At the DFT (r2SCAN) level, Ti5Sn3Si (P63/mcm) shows a resistivity–mean free path product along the worst axis of 29.4 ×10⁻¹⁶ Ω m².
At the DFT (r2SCAN) level, La2Ir2In (C2/c) shows a DOS at EF with SOC of 0.53 per eV per atom.